With HSE06, we obtain for CH substituting for S in freestanding monolayer 2H-MoS2 (remark: a lower bound, as the guest's own compounds aren't counted; not checked against measurements) a formation energy when neutral (Mo-rich, with C from graphite and H from H2 gas) of 1.45 eV and a formation energy when neutral (S-rich, with C from graphite and H from H2 gas) of 2.91 eV.
With G0W0@r2SCAN + r2SCAN relaxation energies, we obtain for substitutional vanadium on the Si site in 4H-silicon carbide (on the 2a site with 4 C neighbours at a mean 1.88 Å) (remark: less sure for a partly filled d or f shell; the host's gap may be too narrow; not converged with the cell's size; not checked against measurements) a transition level above valence band (+1/0) of 1.53 eV.
With transition-state theory on r2SCAN+rVV10, we obtain for the reaction H2O → OH* + H* (dissociative adsorption) on bare Ru(0001) (1.01 nm² cell) (remark: this method missed its lab check on barriers) a log10 of the rate of crossing the barrier in s⁻¹ (from the gas at 1 Torr, per free site, 100 °C) of 2.6, a log10 of the rate of crossing the barrier in s⁻¹ (from the gas at 1 Torr, per free site, 200 °C) of 2.6, a log10 of the rate of crossing the barrier in s⁻¹ (from the gas at 1 Torr, per free site, 300 °C) of 2.6, a log10 of the rate of crossing the barrier in s⁻¹ (from the gas at 1 Torr, per free site, 400 °C) of 2.7, a log10 of the rate constant of crossing the barrier in s⁻¹ (from the adsorbed state, 100 °C) of 3.4 and a log10 of the rate constant of crossing the barrier in s⁻¹ (from the adsorbed state, 200 °C) of 5.3.
Calculations on the band of the bend of CH bonded to two C (mixed with the C-C stretch of CH bonded to two C; the 2nd highest in wavenumber of 6 such; one mode per cell) at the reacting site after the step O-H* + SiPh(OMe)3 → O-SiPh(OMe)2* + MeOH on amorphous SiO2 slab bearing 4.1 OH per square nanometer of surface (1.5 nm² cell) with rev-vdW-DF2 (remark: such values missed their lab check in r2SCAN+rVV10; one small patch, and a learned potential made the glass; the product may have lower forms) yield a harmonic wavenumber of 1421 cm-1.